| compound | space group | system | method | γ_surf [J/m²] |
|---|---|---|---|---|
| AgCd2InSe4 | I-42m | (102) surface | r2SCAN+rVV10 | 0.49 |
| C2F6 | C2/m | (131) surface | r2SCAN+D4 | 0.07 |
| orthorhombic LaYO3 | Pnma | (001) face | DFT (r2SCAN) | 1.17 |
| YS2 | C2/m | (11-1) surface | DFT (r2SCAN) | 0.53 |
| intermetallic MnCo2Ga4 | P4/mmm | (112) face | DFT (r2SCAN) | 1.43 |
| CaIrO3 | Cmcm | (010) surface | DFT (r2SCAN) | 1.60 |
| Si2C6H18S | C2/c | (201) face | DFT (r2SCAN) | 0.02 |
| intermetallic LaTi2Rh2 | I4/mmm | (001) face | DFT (r2SCAN) | 1.36 |